Computed values

| Compound | Case | Functional | Remark | Infrared band strength per cell for out-of-plane polarisation [km/mol] |
|---|---|---|---|---|
| α-cristobalite SiO₂(101) with a single-silanol density of 4.9 nm⁻² | band of the O-H stretch of weakly hydrogen-bonded OH bonded to Hf and Si (one mode per cell) at the reacting site after the step Ge-O-H* + Hf(NMe2)4 → Ge-O-Hf(NMe2)3* + HNMe2 (earlier: GeCl4 binds at O-H and loses Cl as HCl, then H2O replaces the grafted group's Cl with OH, releasing HCl (three times)), 1.6 nm² supercell | r2SCAN+rVV10 | not checked against measurements; the product may have lower forms | 0.0 |